Al1 Ga1 S1 Se2 Te1 Zn1 [#1] / vdW-DF3-opt1 / calculated minimum direct band gap: 1.379 eV
Al5 In2 P5 Sb2 [#160] / MS1 / calculated minimum direct band gap: 1.020 eV
strontium tantalum oxide (SrTa2O6) [#162], biaxially strained by +2.4% in the (10-10) plane, cell otherwise fixed / DFT-r2SCAN / calculated minimum direct band gap: 4.828 eV; vs experimental value: unstrained SrTa2O6 (orthorhombic, Pnma): band gap 4.4 eV
strontium copper zinc antimonide (Sr2CuZn2Sb3) [#194], at 2 gigapascals / HSE12 / calculated minimum direct band gap: 0.373 eV